* tetragonal RuNi (space group P4/nmm): PET-OMat-S (machine-learned potential) V/N 12 Å^3/atom
* monoclinic ordered In$_{0.5}$Ga$_{0.5}$Sb (space group Cc): PET-MAD-S 1.6+D3(BJ) (machine-learned potential) bulk modulus K 46 GPa